Calculated properties

With PBEsol+DMFT, we obtain for a neutral Ni vacancy (site 2 of 5) in MnNi14Sn (P4/mmm) (32-atom cell) a largest lasting moment of a d shell in the paramagnet of 3.565 μB and a largest instantaneous moment of a d shell of 3.720 μB.
With PBEsol+DMFT, we obtain for ZrCo4Pd (F-43m) a largest lasting moment of a d shell in the paramagnet of 0.715 μB and a largest instantaneous moment of a d shell of 1.574 μB.
With PBEsol+DMFT, we obtain for Sc substituting for Cr in AlB2-type CrB2 (P6/mmm) (1 in 8) a largest lasting moment of a d shell in the paramagnet of 1.137 μB and a largest instantaneous moment of a d shell of 2.173 μB.
Calculations on the (001) face of Au2Nb (I4/mmm) (6.0 Å film) with PBEsol+DMFT yield a largest lasting moment of a d shell in the paramagnet of 0.278 μB, a largest instantaneous moment of a d shell of 1.771 μB and a mass enhancement of the quasiparticles of 1.116.
Calculations on Al4FeGe2Sc2 (I4/mmm) with PBEsol+DMFT yield a largest lasting moment of a d shell in the paramagnet of 0.197 μB, a largest instantaneous moment of a d shell of 1.599 μB and a mass enhancement of the quasiparticles of 1.105.
With PBEsol+DMFT, we obtain for a Bi-on-S substitution (next to 3 Sn) in S4Se4Sn3V (P2/m) (1 in 8) a largest lasting moment of a d shell in the paramagnet of 1.907 μB and a largest instantaneous moment of a d shell of 2.404 μB.
Calculations on Co2Fe3 (P4/mmm) with PBEsol+DMFT yield a largest lasting moment of a d shell in the paramagnet of 2.393 μB and a largest instantaneous moment of a d shell of 2.670 μB.
With PBEsol+DMFT, we obtain for C substituting for Ni in NiAl2O4 (I41/amd) (1 in 4) a largest lasting moment of a d shell in the paramagnet of 1.920 μB and a largest instantaneous moment of a d shell of 1.944 μB.
With PBEsol+DMFT, we obtain for the neutral Ga self-interstitial in CsF6FeGa (P312) (27-atom cell) a largest lasting moment of a d shell in the paramagnet of 3.940 μB and a largest instantaneous moment of a d shell of 3.950 μB.
Calculations on the (110) face of MnRh2Zr (Fm-3m) (6.6 Å film) with PBEsol+DMFT yield a largest lasting moment of a d shell in the paramagnet of 4.063 μB and a largest instantaneous moment of a d shell of 4.144 μB.
Calculations on BaF8Mo2 (Immm) with PBEsol+DMFT (remark: not the ground state) yield a largest lasting moment of a d shell in the paramagnet of 2.883 μB and a largest instantaneous moment of a d shell of 2.974 μB.
Calculations on a neutral Pd-on-In antisite defect in InPd2Pt (P4/mmm) (32-atom cell) with PBEsol+DMFT yield a largest lasting moment of a d shell in the paramagnet of 0.065 μB and a largest instantaneous moment of a d shell of 0.755 μB.
With PBEsol+DMFT, we obtain for O6PbRu2Zr (R3) a largest lasting moment of a d shell in the paramagnet of 0.746 μB and a largest instantaneous moment of a d shell of 1.431 μB.
Calculations on the (10-10) face of Fe2Si (P-62m) (16.7 Å film) with PBEsol+DMFT yield a largest lasting moment of a d shell in the paramagnet of 2.178 μB and a largest instantaneous moment of a d shell of 2.509 μB.
Calculations on a Co-on-Mn substitution in AlMnRuTi (F-43m) (1 in 8) with PBEsol+DMFT yield a largest lasting moment of a d shell in the paramagnet of 2.582 μB and a largest instantaneous moment of a d shell of 2.974 μB.
Calculations on Ni2O4Si (Fd-3m) with PBEsol+DMFT yield a largest lasting moment of a d shell in the paramagnet of 1.877 μB and a largest instantaneous moment of a d shell of 1.909 μB.
With PBEsol+DMFT, we obtain for Hf2MoGa5 (I4/mmm) a largest lasting moment of a d shell in the paramagnet of 0.181 μB and a largest instantaneous moment of a d shell of 1.726 μB.
With PBEsol+DMFT, we obtain for a Pd-on-Fe substitution in FeLa2LiO6 (R-3) (1 in 4) (remark: not the ground state) a largest lasting moment of a d shell in the paramagnet of 2.817 μB and a largest instantaneous moment of a d shell of 3.089 μB.
With PBEsol+DMFT, we obtain for the (10-10) face of Al3CoSn2Y3 (P-62m) (6.2 Å film) a largest lasting moment of a d shell in the paramagnet of 0.218 μB, a largest instantaneous moment of a d shell of 1.430 μB and a mass enhancement of the quasiparticles of 1.116.
Calculations on the (110) face of Co3Ga2V (P4/mmm) (5.7 Å film) with PBEsol+DMFT yield a largest lasting moment of a d shell in the paramagnet of 1.123 μB, a largest instantaneous moment of a d shell of 1.996 μB and a mass enhancement of the quasiparticles of 2.727.
With PBEsol+DMFT, we obtain for the (100) face of K2NaNbSe4 (I-42m) (4.0 Å film) a largest lasting moment of a d shell in the paramagnet of 0.041 μB and a largest instantaneous moment of a d shell of 1.661 μB.
With PBEsol+DMFT, we obtain for Rh3Co4 (R3m) a largest lasting moment of a d shell in the paramagnet of 0.858 μB, a largest instantaneous moment of a d shell of 1.672 μB and a mass enhancement of the quasiparticles of 2.038.
Calculations on gupeiite (Fe3Si) with PBEsol+DMFT yield a largest lasting moment of a d shell in the paramagnet of 2.357 μB and a largest instantaneous moment of a d shell of 2.617 μB.
With PBEsol+DMFT, we obtain for a Se-on-Ti substitution in 1T-S2Ti (P-3m1) (1 in 9) a largest lasting moment of a d shell in the paramagnet of 0.060 μB and a largest instantaneous moment of a d shell of 1.446 μB.